Calculated properties

According to DFT-r2SCAN, SmCo2N2 (I4/mmm) (remark: 4f moments left out) has a net magnetic moment of 0.00 μB per atom.
At the DFT-r2SCAN level, hexagonal NiSi (P-62m) (remark: the magnetic order is undecided) shows a net magnetic moment of 0.06 μB per atom.
At the r²SCAN+rVV10 level, hexagonal Lu₆MoSb₂ (P-62m) shows a net magnetic moment of 0.00 μB per atom.
At the DFT-r2SCAN level, rhombohedral K₂Ca₂NF₃ (R-3m) shows a net magnetic moment of 0.00 μB per atom.
According to DFT-r2SCAN, cubic MoMn (Pm-3m) has a net magnetic moment of 0.71 μB per atom.
According to DFT-r2SCAN, hexagonal NaPbAs (P6₃mc) has a net magnetic moment of 0.00 μB per atom.
At the DFT-r2SCAN level, SrY3Pt2As4 (R3m) shows a net magnetic moment of 0.00 μB per atom.
At the DFT-r2SCAN level, cubic RaAu (Pm-3m) shows a net magnetic moment of 0.00 μB per atom.